Computed values

compound; symmetry; system; theory; remark; static dielectric constant
GaInSSe2; Cc, monoclinic; (010) plane strained biaxially by -1%; DFT-PBEsol; doubtful; 12
NaLi2Lu3S6; C2/m; -; r²SCAN+D4; -; 17
Li2GeSeTe; P2_1/m, monoclinic; -; DFT-PBEsol; doubtful; 16
GaAlInB2N5; Cm; -; DFT-r2SCAN; -; 18